self-diffusion of Rh along the fcc Rh Σ5 (310)[001] symmetric tilt grain boundary by DFT (PBEsol) (remark: the same calculation in r2SCAN missed its lab check) => VFE of Rh 1.47 eV, Rh self-interstitial formation energy 1.17 eV